{"formula": "one Mg atom filling a monovacancy 5.2 Å beneath the Mo(111) surface", "xc": "rev-vdW-DF2", "remark": "this method missed its lab check on pure metals", "substitution energy E_sub (Mg on the Mo site, elemental solid reference states) [eV]": 1.28}
{"formula": "monoclinic HfO2", "sg": "P21/c", "case": "C on O's site next to Y on Hf's site, charge 0, spin 1/2, on the O site with 3 Hf at a mean 2.08 Å, about C1 symmetry, nucleus: Y with 6 O at 2.16 to 2.35 Å and 1 C at 2.83 Å, part of the defect, 2.83 Å from the atom with the most spin", "xc": "PBEsol on HSE06 geometries", "site spin magnetisation (Voronoi-cell integration) [electrons]": 0.004}
{"formula": "Ru", "sg": "P63/mmc", "case": "solute Mn on the (0001) surface, unreconstructed, with the B step (close-packed, with a triangular microfacet), on the vicinal (01-19) surface with terraces 10.5 Å wide on average, between A and B steps in turn, one Mn per 8.1 Å of step, with Mn in place of a top-layer Ru atom in the terrace's middle", "xc": "PBEsol", "remark": "converged only to about 0.04 eV", "ΔΦ relative to the clean surface [eV]": 0.00}
{"formula": "amorphous indium-zinc oxide (5:1 In:Zn)", "case": "In atom (bonded to 5 O; 2.71 Å from the defect) at an O vacancy (charge +2; the missing O was bonded to 3 In; nearest metals In at 2.1 Å, In at 2.1 Å, In at 2.7 Å, Zn at 3.0 Å and In at 3.8 Å)", "xc": "r2SCAN", "remark": "such values missed their lab check, which had only other elements; a learned potential made the glass", "¹¹⁵In NMR quadrupolar coupling parameter C_Q [MHz]": -318, "η_Q": 0.84}
{"formula": "gas-phase reaction VPhCl3 → VCl3 + Ph", "xc": "a collision-limit estimate on PBE0-D3(BJ)", "remark": "not checked against measurements", "log10 k_∞ (s⁻¹), upper bound, 300 °C": 0.1, "log10 k_∞ (s⁻¹), upper bound, 400 °C": 2.9}
{"formula": "Al(N(CH3)2)(EtCp)(ads) → Al(EtCp)(ads) + N(CH3)2(ads) on RuAl(110) (mixed Al/Ru termination)", "xc": "harmonic transition-state theory on r2SCAN+rVV10//rev-vdW-DF2", "remark": "the same calculation in rev-vdW-DF2 missed its lab check on barriers; an adsorbate's ring lies on the surface, and has nearly left its metal; the slab's lower magnetic state isn't used", "log10(k_1/s⁻¹), forward step, T = 200 °C": 4.7, "log10(k_1/s⁻¹), forward step, T = 300 °C": 6.3, "log10(k_1/s⁻¹), forward step, T = 400 °C": 7.4}
{"formula": "alpha-alumina", "case": "nearest-neighbor Zn_{Al}–Zr_{Al} pair, q = -1, S = 1/2, approximately C1 symmetry", "xc": "PBEsol on HSE06 geometries", "sum of Al atomic spin populations [electrons]": 0.04, "sum of O atomic spin populations [electrons]": 0.29, "sum of Zn atomic spin populations [electrons]": 0.01, "sum of Zr atomic spin populations [electrons]": 0.66}
{"formula": "reaction Cu(iPr-amd)* → Cu* + iPr-amd* on Al/Cu-terminated η2-CuAl(001) (axes b < c < a)", "case": "iPr-amd: N,N'-diisopropylacetamidinate", "xc": "rev-vdW-DF2", "remark": "this method missed its lab check", "activation energy from the adsorbed reactant [eV]": 0.81, "TS energy vs. gas-phase reactant [eV]": -3.48}
{"formula": "gas-phase abstraction Co(Me-amd)2 + H → Co(CH3NC(CH3)NCH2)(Me-amd) + H2", "case": "Me-amd: N,N'-dimethylacetamidinate", "xc": "transition-state theory with Eckart tunneling on PBE0-D3(BJ)//ωB97X-D3(BJ)", "remark": "not checked against measurements; spin-contaminated; part of the path wasn't followed, so the barrier may be higher; overstated, as the saddle lies below the reactants", "log10 of the bimolecular rate constant in cm³/(molecule·s) at 100 °C (high-pressure limit)": -8.8, "log10 of the bimolecular rate constant in cm³/(molecule·s) at 200 °C (high-pressure limit)": -9.2, "log10 of the bimolecular rate constant in cm³/(molecule·s) at 300 °C (high-pressure limit)": -9.5, "log10 of the bimolecular rate constant in cm³/(molecule·s) at 400 °C (high-pressure limit)": -9.8}
{"formula": "bare monoclinic ZrO2(001)", "case": "etch step CH3F(g) → CH3 (on 1 O) + F (on 2 Zr) (CH3F breaking its C-F bond), 1.07 nm² cell", "xc": "r2SCAN+rVV10", "remark": "not checked against measurements; the surface is metastable, as it has a lower form", "intrinsic activation barrier (referenced to the adsorbed reactants) [eV]": 1.29, "ΔE‡ measured from the separated reactants [eV]": 0.39, "reverse barrier height [eV]": 3.11}
{"formula": "Pd2Si", "sg": "P-62m", "case": "Be on Pd's site, the lowest of the inequivalent sites, rich limits set by the pure elements or spontaneous vacancies, ignoring other compounds", "xc": "r2SCAN", "remark": "not checked against measurements", "heat of solution of bulk beryllium at the Pd-rich limit [eV]": 1.11, "heat of solution of bulk beryllium at the Si-rich limit [eV]": 0.08}
{"formula": "wurtzite ZnO", "sg": "P63mc", "case": "P on O's site, net spin 0 μB at charge +7 and 1 μB at charge +6", "xc": "r2SCAN", "remark": "it has rearranged away from the named sites; the same atoms are lower as another defect; an unsure charge correction; one vibration describes it poorly; one charge would lose its carrier to a band; such values missed their lab check", "Huang–Rhys factor on the q = +7 potential energy surface, starting from the q = +6 structure": 57, "energy of the effective phonon mode at charge +7, 1D configuration coordinate for the +7/+6 transition [meV]": 16, "energy of the effective phonon mode at charge +6, 1D configuration coordinate for the +7/+6 transition [meV]": 22}